Crystal; Symmetry; Theory; Remark; Mixing energy relative to AgGaS₂ and AgAlS₂ in the I4̄2d structure [meV per atom]
Ag₄Al₃GaS₈; C2; PBEsol+D3; doubtful: it includes the strain energy of another functional's geometry; 0.749